Computed values

* LaYOs4 [F-43m, #216], zirconium atom occupying an yttrium lattice site, 1 of 4 replaced: TM (remark: doubtful: it includes the strain energy of another functional's geometry) substitution energy 0.0 eV
* FePt5 [P-62m], Zn substituting for Fe, 1 in 6: PBEsol substitution energy -0.4 eV
* ordered Ga0.375Al0.625As [Pm, #6], silicon atom occupying an aluminum lattice site (site 2 of 5), 1 of 10 replaced: r2SCAN+rVV10 substitution energy 2.1 eV
* Ti2CoCu [Fm-3m, #225], cadmium atom occupying a copper lattice site, 1 of 8 replaced: AM05 (remark: doubtful: it includes the strain energy of another functional's geometry) substitution energy 1.1 eV
* phi-AgIn2, lithium atom occupying an indium lattice site, 1 of 16 replaced: MACE-MPA-0 (machine-learned potential) substitution energy -0.5 eV
* rock salt cadmium sulphide, erbium atom occupying a cadmium lattice site, 1 of 16 replaced: r2SCAN substitution energy -3.4 eV
* Ti4CoCu3 [P4mm, #99], silver atom occupying a copper lattice site (next to 2 Co, 6 Cu and 6 Ti), 1 of 12 replaced: PBEsol substitution energy 0.4 eV
* ordered AlAs0.75Sb0.25 [Cm, #8], indium atom occupying an aluminum lattice site (site 3 of 6), 1 of 24 replaced: LDA (remark: doubtful: it includes the strain energy of another functional's geometry) substitution energy 0.4 eV